Calculated properties

Ag3Pt3Te8 (R-3m) was studied in r2SCAN+rVV10, where its intraband plasma frequency equals 2.68 eV, its root-mean-square Fermi velocity equals 3.60 ×10⁵ m/s, its product of resistivity and mean free path equals 28.3 ×10⁻¹⁶ Ω m², its smallest intraband plasma frequency equals 2.58 eV, its maximum plasma energy ħω_p equals 2.73 eV and its product of resistivity and electron mean free path along the most favourable axis equals 27.6 ×10⁻¹⁶ Ω m².

La2IrPd (P21/m) was studied in r2SCAN, where its intraband plasma frequency equals 4.14 eV, its root-mean-square Fermi velocity equals 5.53 ×10⁵ m/s, its product of resistivity and mean free path equals 16.5 ×10⁻¹⁶ Ω m², its smallest intraband plasma frequency equals 3.68 eV, its maximum plasma energy ħω_p equals 4.40 eV and its product of resistivity and electron mean free path along the most favourable axis equals 14.7 ×10⁻¹⁶ Ω m².